At the r2SCAN level, Sc4Ni2In5 (P2/m, no. 10) shows a volume-normalised absorption cross-section of a small spherical particle in water over 400–700 nm of 17 μm²/μm³ and a volume-normalised absorption cross-section of a small spherical particle in water over 700–1350 nm of 5.3 μm²/μm³. According to r2SCAN, TaNi2Pt6 (C2/m, no. 12) has an elastic stiffness constant C44 of 121 GPa, an elastic stiffness constant C55 of 81.4 GPa, an elastic stiffness constant C66 of 124 GPa, an elastic stiffness constant C15 of 19.1 GPa, an elastic stiffness constant C25 of -7.3 GPa and an elastic stiffness constant C35 of -28.7 GPa. At the r2SCAN level, K2ZrGe2O6 (C2/m, no. 12) shows a nearest-neighbour Ge–O distance of 1.76 Å, a nearest-neighbour Zr–O distance of 2.08 Å and a nearest-neighbour K–O distance of 2.78 Å. At the r2SCAN+rVV10 shifted to the HSE06 gap level, ZrGeTeSe3 (Cmc2_1, no. 36) shows a RI at 589 nm (along a) of 4.01, a n (E ∥ b, λ = 589 nm) of 3.42 and a refractive index n_c at 589 nm of 3.90. According to r2SCAN+rVV10, MnVTe3 (P2_1/m, no. 11) has a bulk modulus B_0 of 47 GPa. At the r2SCAN level, Sc2ZnC (P6_3/mmc, no. 194) shows a scandium electric field gradient (V_zz) of 1.48 ×10²¹ V/m², a η_Q(Sc) of 0.00, a Sc NQCC (absolute value) of 7.89 MHz, a max. NQR freq. (Sc) of 1.69 MHz, a zinc electric field gradient (V_zz) of -3.50 ×10²¹ V/m² and a η_Q(Zn) of 0.00. At the r2SCAN+rVV10 level, NaCa2SbBr8 (P2/m, no. 10) shows a theoretical lowest direct bandgap of 2.68 eV and a theoretical band gap with SOC of 2.59 eV. At the r2SCAN+rVV10 level, NaCaSmBr6 (P-31c, no. 163) shows an electron effective mass for density of states calculations of 4.1 mₑ, an effective density of states in the conduction band at room temperature of 2.1e+20 per cm³, an energy separation between the two lowest conduction bands of 0.00 eV, an effective hole mass of 1.7 mₑ, a hole density-of-states effective mass of 2.5 mₑ and a 300 K effective density of valence-band states N_V of 9.7e+19 per cm³. According to r2SCAN, Zr4In2N (I4_1/amd, no. 141) has an imaginary part of the interband dielectric function at 3 eV of 17 and an imaginary part of the interband dielectric function at 5 eV of 8.3. At the r2SCAN level, Sb2O2BrCl (P4mm, no. 99) shows an E_g (r2SCAN, no SOC) of 1.95 eV. According to r2SCAN+U, Mn2FeAlO6 (P1, no. 1) has an elastic stiffness constant C11 of 354 GPa, an elastic stiffness constant C12 of 152 GPa, an elastic stiffness constant C13 of 128 GPa, an elastic stiffness constant C22 of 325 GPa, an elastic stiffness constant C23 of 132 GPa and an elastic stiffness constant C33 of 325 GPa. At the r2SCAN+rVV10 level, Ag2SiTe3 (P21/c) shows a ⟨V_Bader⟩(Ag) of 22.2 Å³, a ⟨V_Bader⟩(Si) of 16.5 Å³ and a ⟨V_Bader⟩(Te) of 37.1 Å³. According to r2SCAN, HfPd2Cu (Pmmn) has a hafnium electric field gradient (V_zz) of 10.4 ×10²¹ V/m², a η_Q(Hf) of 0.06, a Hf NQCC (absolute value) of 845 MHz, a max. NQR freq. (Hf) of 181 MHz, a palladium electric field gradient (V_zz) of -3.13 ×10²¹ V/m² and a η_Q(Pd) of 0.50. At the r2SCAN+rVV10 level, Sr5Sb3F (I4/mcm, no. 140) shows an atomic volume of 32.4 Å³ per atom. At the r2SCAN level, Y3RhPt2In2Ge (Amm2, no. 38) shows a Fermi-level DOS projected onto Y 4d orbitals (per eV per Y atom) of 0.68, a Fermi-level DOS projected onto Rh 4d orbitals (per eV per Rh atom) of 0.51, a Fermi-level DOS projected onto Pt 5d orbitals (per eV per Pt atom) of 0.16, a Fermi-level DOS projected onto In 5s orbitals (per eV per In atom) of 0.027, a Fermi-level DOS projected onto In 5p orbitals (per eV per In atom) of 0.60 and a Fermi-level DOS projected onto Ge 4s orbitals (per eV per Ge atom) of 0.022. According to r2SCAN, Lu4AsS3 (I4/mmm, no. 139) has a R at λ = 450 nm of 12 %, a R at λ = 550 nm of 36 %, a R at λ = 633 nm of 73 % and a R at λ = 650 nm of 77 %. At the r2SCAN level, gallium(II) sulfide (Pnnm, no. 58) shows a gallium electric field gradient (V_zz) of -8.35 ×10²¹ V/m², a η_Q(Ga) of 0.14, a Ga NQCC (absolute value) of 34.5 MHz, a max. NQR freq. (Ga) of 17.3 MHz, a sulfur electric field gradient (V_zz) of -11.4 ×10²¹ V/m² and a η_Q(S) of 0.19. At the r2SCAN level, TcTeS (F-43m) shows a S 3p electron count per atom (filled states) of 4.2 and an occupied S 3p band center relative to the Fermi level of -5.32 eV. According to r2SCAN+U shifted to the HSE06 gap, blödite-type Na2Co(SO4)2·4H2O has an optical absorption edge at 1 μm⁻¹ (direct transitions only) of 5.79 eV, a theoretical absorption onset energy minus bandgap of 0.69 eV, an optical absorption edge at 10 μm⁻¹ (direct transitions only) of 6.97 eV, a direct-transition absorption coefficient α(589 nm) of 0.00 per μm and an ideal solar cell efficiency for a 0.5 μm thick absorber with direct absorption only of 0.0 %. According to r2SCAN, Sr2MgPd4Si3 (P-4m2) has a density of electronic states at ε_F of 0.52 per eV per atom. According to r2SCAN, Rb2NaReO4 (I-4, no. 82) has a sodium electric field gradient (V_zz) of 0.09 ×10²¹ V/m², a η_Q(Na) of 0.00, a Na NQCC (absolute value) of 0.226 MHz, a max. NQR freq. (Na) of 0.113 MHz, a rhenium electric field gradient (V_zz) of 51.6 ×10²¹ V/m² and a η_Q(Re) of 0.00. According to r2SCAN, TiMo5Ga2 (P-4m2, no. 115) has a volume-normalised absorption cross-section of a small spherical particle in water over 400–700 nm of 8.8 μm²/μm³ and a volume-normalised absorption cross-section of a small spherical particle in water over 700–1350 nm of 3.6 μm²/μm³. According to r2SCAN+U+rVV10, AgNiBr4 (P2/m) has an atomic volume of 25.2 Å³ per atom. According to r2SCAN+rVV10 shifted to the HSE06 gap, K(H2S)(SH) (Cmc21) has a RI at 589 nm (along a) of 1.92, a n (E ∥ b, λ = 589 nm) of 1.91 and a refractive index n_c at 589 nm of 1.80. At the r2SCAN level, Ba2NiCu3Si2 (P3m1) shows a R at λ = 450 nm of 34 %, a R at λ = 550 nm of 51 %, a R at λ = 633 nm of 58 % and a R at λ = 650 nm of 58 %. According to r2SCAN, Y2MnIr3Si4 (P-4m2) has a density of electronic states at ε_F of 0.51 per eV per atom. At the r2SCAN shifted to the HSE06 gap level, argyrodite-type Ag7TaS6 (Pc, no. 7) shows a RI (long-wavelength limit) of 2.74, an ε_∞ of 7.48, an optical constant n at 589 nm of 3.12, a Δn(λ → ∞) of 0.089, a birefringence at 589 nm of 0.158 and an optical absorption edge at 1 μm⁻¹ (direct transitions only) of 1.93 eV. According to r2SCAN, MgAuZn3 (P2_1/m, no. 11) has a magnesium electric field gradient (V_zz) of 1.59 ×10²¹ V/m², a η_Q(Mg) of 0.77, a Mg NQCC (absolute value) of 7.64 MHz and a max. NQR freq. (Mg) of 2.10 MHz. According to r2SCAN, rock-salt dysprosium arsenide has a L* of 66, an a* coordinate in CIELAB color space of 2, a CIE b* of 1 and a C* value in CIELAB color space of 2. According to r2SCAN+rVV10, potassium triselenide (Cmc2_1, no. 36) has an elastic stiffness constant C11 of 44.9 GPa, an elastic stiffness constant C12 of 14.5 GPa, an elastic stiffness constant C13 of 10.7 GPa, an elastic stiffness constant C22 of 30.6 GPa, an elastic stiffness constant C23 of 11.9 GPa and an elastic stiffness constant C33 of 32.3 GPa. According to r2SCAN, Ca3PdN (Pm-3m) has a Pd 4d electron count per atom (filled states) of 9.7, an occupied Pd 4d band center relative to the Fermi level of -2.47 eV, a N 2p electron count per atom (filled states) of 4.9 and an occupied N 2p band center relative to the Fermi level of -2.15 eV. According to r2SCAN, Cr2NiIr (Pmm2) has a Fermi-level density of states g(E_F) in the presence of SOC of 0.96 per eV per atom and a SOC-corrected cohesive energy of 4.57 eV per atom.